1. clean In₂O₃(111) (bixbyite, space group Ia-3), C atom (bonded to 3 H and C; 1.5 Å above the adsorbate-free surface's top heavy atom) of intact adsorbed Hf(NEtMe)4, coverage 0.56 per nm²: PBEsol ΔSCF on r²SCAN+rVV10 geometries (remark: its lab check passed, but had no case like this) core-level C 1s binding energy (from the vacuum level of the adsorbate-free surface, calibrated to one measured line) 290.37 eV
2. Fd-3m silicon host with magnesium impurities at 3.12% occupancy of the Si site (1.5×10²¹ cm⁻³), periodic array of neutral dopants, at the undoped r2SCAN lattice, no spin-orbit coupling: r²SCAN (remark: not checked against measurements) computed band gap of the undoped host 0.779 eV
3. a-TiSi₂O₆, one NO molecule, at one cell's bottleneck, in a ring of 3 Ti, 4 Si and 7 O atoms, centred 1.97 Å from the nearest atom of the undisturbed glass, closest contact N to O 2.40 Å: transition-state theory on r²SCAN+rVV10 (remark: not checked against measurements; a learned potential made the glass; the search can miss sites where the gas takes an electron or reacts; uncertain by an order of magnitude or more; a real film may be far more permeable) log10 of the permeability in mol/(m s Pa) (that cell's, dilute gas, 200 °C) -21.8, log10 of the permeability in mol/(m s Pa) (that cell's, dilute gas, 400 °C) -19.8, log10 of the permeability in mol/(m s Pa) (that cell's, dilute gas, 900 °C) -17.8
4. indium gallium oxide (amorphous, 1 In per 1 Ga), O atom (bonded to 2 In and 1 Ga; 3.10 Å from the defect) at an O vacancy holding one H (charge -1; as H on metal; the missing O was bonded to 2 In and 1 Ga; nearest metals Ga at 1.5 Å, In at 1.8 Å, In at 2.3 Å, Ga at 3.0 Å and Ga at 3.3 Å): r²SCAN (remark: not checked against measurements; a learned potential made the glass; it may ionize in a larger cell; metals trap two of the electrons, and in HSE06 such forms are almost never as stable as charge +1; without the cell's charged background, about 0.2 eV higher per unit of positive charge; with the core hole its sign may differ) initial-state O 1s binding-energy shift (relative to its element's mean in the defect-free film) -0.35 eV, initial-state O 1s binding-energy shift (relative to the same atom without the defect) -0.11 eV